Computed values

Formula	Space group	Functional	Remark	MLIP energy of adjacent coadsorbed H2S fragments (MLIP-relaxed structures) [eV]
(131)-oriented NiScGe3 surface	#65	PET-MAD, on structures that it relaxed and DFT didn't	on (131), next to Ni and Sc	-1.59